Compound, Method, Remark, High-frequency relative permittivity (ε∞), Static relative permittivity
amorphous Ga38In34Zn28 oxide, r2SCAN+rVV10, a learned potential made the glass, 4.01, 14.0
amorphous boron silicon oxynitride (B₀.₆Si₀.₄O₁.₃₄₄N₀.₂₃₇), r2SCAN+rVV10, a learned potential made the glass, 2.33, 3.90
amorphous La₀.₃Zr₀.₂₉Al₀.₂₄Hf₀.₁₇O₁.₇₃, r2SCAN+rVV10, a learned potential made the glass, 4.05, 20.0
amorphous As₀.₅Se₀.₃₆Sb₀.₁₄, r2SCAN+rVV10, a learned potential made the glass, 11.0, 16.5